Simulation summary

| Compound | Space group | Case | Functional | Remark | ²⁹Si isotropic hf coupling (A$_{xx}$ + A$_{yy}$ + A$_{zz}$)/3 [MHz] | Anisotropic part b of the silicon-29 hyperfine interaction (where A∥ = a + 2b) [MHz] |
|---|---|---|---|---|---|---|
| 4H-SiC | P63mc | S on C's site next to vanadium (V, which isn't a vacancy) on Si's site, 4H polytype, charge +2, spin 1/2, on the quasi-cubic site of C and the quasi-cubic site of Si, about Cs symmetry, nucleus: Si with 4 C at 1.86 to 1.93 Å, 2.67 Å from the atom with the most spin, mean of 2 alike | PBEsol on HSE06 geometries | the isotropic part lacks core polarization | -35.5 | -1.35 |
| silicon (Si) | - | substitutional Ag (Ag$_{Si}$), charge +1, spin 1, about Cs symmetry, nucleus: Si with 4 Si at 2.35 to 2.36 Å, 3.75 Å from the atom with the most spin, mean of 2 alike | DD-PBE0 on HSE06 geometries | the ground state is unsure; the isotropic part lacks core polarization | -8.95 | -2.42 |
| β-silicon nitride | P6$_{3}$/m | Hf–Si defect pair (Hf$_{Si}$–Si$_{N}$), charge -2, spin 1/2, on the N site with 3 Si at a mean 1.74 Å, about C1 symmetry, nucleus: Si with 1 N at 2.21 Å and 2 Si at 2.39 to 2.46 Å, part of the defect and with the most spin | DD-PBE0 on HSE06 geometries | the isotropic part lacks core polarization | 3.69 | -51.7 |
| zinc-blende Si$_{0.5}$Ge$_{0.5}$ | - | substitutional Ni impurity at the Si site (Ni$_{Si}$), an ordered alloy, charge +1, spin 1/2, about C3v symmetry, nucleus: Si with 4 Ge at 2.40 Å, 7.84 Å from the atom with the most spin, mean of 3 alike | r2SCAN on HSE06 geometries | sensitive to the k-mesh; the isotropic part lacks core polarization | -5.76 | -1.31 |